Formula & Space group & System & Theory & Remark & Result \\
\hline
trigonal ordered MoS$_{0.5}$Te$_{1.5}$ & P3m1, #156 & +2% biaxial strain in the (0001) plane & rev-vdW-DF2 & - & elastic strain energy 9.360 meV/atom; mean in-plane stress (negative in compression) 3.165 GPa \\
Pb2BiSbTe5 & P1 & - & LDA & doubtful: it includes the strain energy of another functional's geometry & ΔE$_{f}$ -0.1 eV atom⁻¹ \\
monoclinic Ti$_{2}$HgBr$_{4}$ & C2/m, #12 & - & rSCAN & doubtful: the gap is so narrow that the bands may be inverted & hole effective mass m$_{h}$* harmonically averaged over directions 1.309 m_e \\
Zr2Ru3IrSi2Ge & Amm2 & - & BEEF-vdW & - & ΔE$_{f}$ -0.7 eV atom⁻¹ \\
monoclinic ordered Sc$_{0.5}$Al$_{0.5}$N & Cm, #8 & - & B3LYP & - & computed electronic band gap 2.1 eV \\
monoclinic ordered MgSn$_{0.5}$Ge$_{0.5}$O$_{3}$ & C2/m, #12 & - & r2SCAN & - & atomic volume 10 Å³ per atom \\
tetragonal Pt$_{4}$Ni$_{3}$Sn & I4/mmm, #139 & spins ferromagnetic & optPBE-vdW & doubtful: it includes the strain energy of another functional's geometry & ΔE$_{f}$ -0.2 eV atom⁻¹ \\
tetragonal AgCu & P4/mmm, #123 & -2.25% uniaxial strain along [110], other dimensions held & r2SCAN & - & mean nearest-neighbour distance 2.683 Å; shortest Ag nearest-neighbour distance 2.683 Å; longest Ag–neighbour distance in the first coordination sphere 2.743 Å \\